{"formula": "Nb2CaSe6", "sg": "C2/m", "xc": "DFT-HSE06", "calculated energy band gap [eV]": 1.12}
{"formula": "Li4K2SbAs", "sg": "Pmm2", "case": "(001)-plane biaxial strain: +0.75%", "xc": "DFT-r2SCAN", "photon energy at which the absorption coefficient reaches 10 μm⁻¹ [eV]": 2.488, "reflectance at 589 nm [%]": 24.75, "refractive index at 589 nm": 2.974, "extinction coefficient κ (λ = 589 nm)": 0.130, "refractive index at 193 nm": 0.897, "extinction coefficient κ (λ = 193 nm)": 1.505}